DFT results

formula  space group  system  functional  remark  electron affinity [eV]  lab value
InSbSeTe2  R3m  sheet, 3 layers  LDA  doubtful  5.0  -
Li2SiO3  Cmc21  (110) surface, 4.7 Å film  PBEsol  -  1.7  -
tantalum pentoxide (Ta<sub>2</sub>O<sub>5</sub>)  Cmmm, #65  (100) surface, 3.9 Å thin film  r2SCAN  -  3.6  Ta2O5 (phase not stated): electron affinity 3.3 eV
ilmenite-type sodium niobate  R-3, #148  (10-11) surface, 4.5 Å thin film  r2SCAN  -  2.5  -
magnesium mercury zinc telluride MgHgZnTe<sub>3</sub>  P3m1, #156  (11-20) surface, 6.7 Å thin film  PBE  -  3.5  -
SnSiO4  P21212  (010) surface, 7.4 Å film  WC  -  5.3  -
MgCdAsCl  P3m1  (11-20) surface, 6.6 Å film  PBEsol+D3  -  4.3  -
rocksalt lead telluride  -  (001) surface, 9.7 Å thin film  r2SCAN  -  3.6  PbTe (Fm-3m): electron affinity 4.7 eV
ordered W<sub>0.5</sub>Mo<sub>0.5</sub>S<sub>0.5</sub>Te<sub>1.5</sub>  Cm, #8  two-dimensional crystal, 1L  r2SCAN+rVV10  doubtful  4.1  -
tin monoxide (SnO)  Pbcm, #57  two-dimensional crystal, 1L  HSE06@PBE  -  2.6  SnO (P4/nmm): electron affinity 3.8 eV (printed film about 4 nm thick, UPS)
ordered Cd<sub>0.5</sub>Zn<sub>0.5</sub>S  R3m, #160  (11-20) surface, 4.0 Å thin film  PBE0@PBE  -  3.1  -
α-potassium bifluoride  I4/mcm, #140  (100) surface, 14.0 Å thin film  PBEsol  -  1.4  -